First-principles data

formula; symmetry; theory; result
Ag1 Br9 Cs3 Pb2; #164; r2SCAN+rVV10; "bare intraband plasma frequency ħω_p 1.75 eV; ħω of the lowest plasmon 14.73 eV; solar absorptivity of the opaque material 85 %; visible light transmittance of a 10 nm film 93 %; energy width ΔE of the hyperbolic window 0.00 eV; average interband dielectric loss factor ε″ over the 800–2500 nm band 2.5"
Ga1 Ge1 Hf4; #97; DFT (r2SCAN); "bare intraband plasma frequency ħω_p 3.61 eV; smallest principal Drude plasma energy ħω_p 3.04 eV; solar absorptivity of the opaque material 48 %; visible light transmittance of a 10 nm film 32 %; average interband dielectric loss factor ε″ over the 800–2500 nm band 25"
Fe1 Pd6 Sc1; #225; DFT (r2SCAN); "bare intraband plasma frequency ħω_p 4.54 eV; ħω of the lowest plasmon 8.85 eV; solar absorptivity of the opaque material 40 %; visible light transmittance of a 10 nm film 15 %; average interband dielectric loss factor ε″ over the 800–2500 nm band 34"
Ce1 In1 Pt4; #216; DFT (r2SCAN); "bare intraband plasma frequency ħω_p 2.73 eV; ħω of the lowest plasmon 12.40 eV; solar absorptivity of the opaque material 42 %; visible light transmittance of a 10 nm film 17 %; average interband dielectric loss factor ε″ over the 800–2500 nm band 48"
Ge1 Pd6 Si2; #189; DFT (r2SCAN); "bare intraband plasma frequency ħω_p 4.74 eV; smallest principal Drude plasma energy ħω_p 4.32 eV; ħω of the lowest plasmon 16.06 eV; solar absorptivity of the opaque material 45 %; visible light transmittance of a 10 nm film 19 %; energy width ΔE of the hyperbolic window 0.00 eV"
Au4 Mg1 Pt1; #15; DFT (r2SCAN); "bare intraband plasma frequency ħω_p 6.23 eV; smallest principal Drude plasma energy ħω_p 5.88 eV; LSPR quality factor −ε′/ε″ (λ = 633 nm) 0.59; solar absorptivity of the opaque material 32 %; visible light transmittance of a 10 nm film 34 %; energy width ΔE of the hyperbolic window 0.00 eV"
La3Rh2Cu2Si4; Immm; DFT (r2SCAN); "bare intraband plasma frequency ħω_p 3.24 eV; smallest principal Drude plasma energy ħω_p 3.12 eV; ħω of the lowest plasmon 14.49 eV; solar absorptivity of the opaque material 49 %; visible light transmittance of a 10 nm film 34 %; energy width ΔE of the hyperbolic window 0.00 eV"
H1 Np1 P1 Pt1; #156; DFT (r2SCAN); "bare intraband plasma frequency ħω_p 4.12 eV; smallest principal Drude plasma energy ħω_p 2.92 eV; ħω of the lowest plasmon 16.63 eV; solar absorptivity of the opaque material 53 %; visible light transmittance of a 10 nm film 40 %; energy width ΔE of the hyperbolic window 0.00 eV"
SrPd3Sn; Imma; DFT (r2SCAN); "bare intraband plasma frequency ħω_p 3.70 eV; smallest principal Drude plasma energy ħω_p 3.51 eV; solar absorptivity of the opaque material 44 %; visible light transmittance of a 10 nm film 27 %; energy width ΔE of the hyperbolic window 0.00 eV; average interband dielectric loss factor ε″ over the 800–2500 nm band 26"
CaPtAs; I41md; DFT (r2SCAN); "bare intraband plasma frequency ħω_p 3.18 eV; smallest principal Drude plasma energy ħω_p 2.20 eV; ħω of the lowest plasmon 14.13 eV; LSPR quality factor −ε′/ε″ (λ = 633 nm) 0.29; solar absorptivity of the opaque material 49 %; visible light transmittance of a 10 nm film 47 %"
Ge2 La1 Ni1 Rh1; #129; DFT (r2SCAN); "bare intraband plasma frequency ħω_p 3.66 eV; smallest principal Drude plasma energy ħω_p 1.96 eV; ħω of the lowest plasmon 15.35 eV; solar absorptivity of the opaque material 45 %; visible light transmittance of a 10 nm film 26 %; energy width ΔE of the hyperbolic window 0.00 eV"
Ag1 Ca1 Cu1 La1; #216; DFT (r2SCAN); "bare intraband plasma frequency ħω_p 4.37 eV; ħω of the lowest plasmon 10.82 eV; solar absorptivity of the opaque material 42 %; visible light transmittance of a 10 nm film 37 %; average interband dielectric loss factor ε″ over the 800–2500 nm band 28"